BaCs₂Pb₂Te₄ in No. 12, strained +1.2% in shear between [001] and [010] / LDA (remark: doubtful) / orientationally averaged effective hole mass (harmonic average): 0.905 m_e
Cd₅HgS₃Te₃ in No. 8, (001)-plane biaxial strain: +1.6%, cell clamped out of plane / LAK / orientationally averaged effective hole mass (harmonic average): 0.274 m_e
C2H10N2O5 in P21212, at 2 GPa / LAK (remark: doubtful) / orientationally averaged effective hole mass (harmonic average): 4.269 m_e
GeBi2Te4 in R-3m, +2% biaxial strain in the (10-10) plane / vdW-DF-C09 / orientationally averaged effective hole mass (harmonic average): 0.085 m_e / strain energy: 5.534 meV per atom / average in-plane normal stress (+ tensile, − compressive): 1.359 GPa
GaO₃Y in No. 99 / LDA (remark: doubtful) / orientationally averaged effective hole mass (harmonic average): 0.972 m_e
Mg2PbZnS4 in Pm / LDA (remark: doubtful) / orientationally averaged effective hole mass (harmonic average): 0.552 m_e
Al₂O₇Ti₂ in No. 15, at 12 GPa / GGA-PBEsol / orientationally averaged effective hole mass (harmonic average): 2.278 m_e
KNaO₄Zn₃ in No. 8 / optB88-vdW (remark: doubtful) / orientationally averaged effective hole mass (harmonic average): 1.253 m_e
AlO₃Sb in No. 8 / r²SCAN / orientationally averaged effective hole mass (harmonic average): 0.975 m_e / median optical excitation energy: 7.405 eV
Si2CN4 in Aea2, +0.5% uniaxial strain along [010] / r2SCAN+rVV10 (remark: doubtful) / orientationally averaged effective hole mass (harmonic average): 2.394 m_e
As₂BGa₂P in No. 44 / GGA-PBEsol (remark: doubtful: the gap is so narrow that the bands may be inverted) / orientationally averaged effective hole mass (harmonic average): 0.174 m_e
H₈N₂S₂Sn₄ in No. 15 / rev-vdW-DF2 / orientationally averaged effective hole mass (harmonic average): 2.166 m_e
TiPtO4 in C2/m / rev-vdW-DF2 / orientationally averaged effective hole mass (harmonic average): 1.832 m_e / median optical excitation energy: 5.108 eV / energy relative to the Imm2 phase: 160.8 meV per atom
C₂H₆S₂ in No. 19, strained +3% in shear between [100] and [010] / r2SCAN+D3(BJ) / orientationally averaged effective hole mass (harmonic average): 3.685 m_e / strain energy: 0.249 meV per atom / shear stress: 0.121 GPa
As₂CdLi₂Mg in No. 115 / GGA-PBEsol / orientationally averaged effective hole mass (harmonic average): 0.164 m_e / Hill shear modulus: 34.78 GPa / Young's modulus (Voigt–Reuss–Hill average): 84.95 GPa / c11: 99.71 GPa / c12: 24.04 GPa
CoF₆Mn in No. 148 / GGA-PBEsol (remark: doubtful) / orientationally averaged effective hole mass (harmonic average): 2.827 m_e
Ba₄Hf₃O₁₀ in No. 139, uniaxial strain ε = -3% along [001] / r²SCAN (remark: doubtful) / orientationally averaged effective hole mass (harmonic average): 1.508 m_e
double perovskite Cl₆Cs₂NaYb, (001)-plane biaxial strain: +2.4%, cell clamped out of plane / r²SCAN (remark: doubtful) / orientationally averaged effective hole mass (harmonic average): 1.928 m_e
Cl₈Hg₂PdRb₂ in No. 12 / r²SCAN (remark: doubtful) / orientationally averaged effective hole mass (harmonic average): 4.519 m_e
BaO₁₂Sn₄SrTi₂ in No. 107 / GGA-PBEsol / orientationally averaged effective hole mass (harmonic average): 0.864 m_e
C₄H₁₂Ag₂N₄O₈Pt in No. 14, at 2 GPa / r2SCAN+D3(BJ) (remark: doubtful) / orientationally averaged effective hole mass (harmonic average): 0.890 m_e
weberite-type La₃NbO₇ in No. 62 / r2SCAN+SOC / orientationally averaged effective hole mass (harmonic average): 2.701 m_e
Ca₂ISb in No. 156 / SCAN (remark: doubtful) / orientationally averaged effective hole mass (harmonic average): 0.840 m_e
KBaP in F-43m / AM05 / orientationally averaged effective hole mass (harmonic average): 1.272 m_e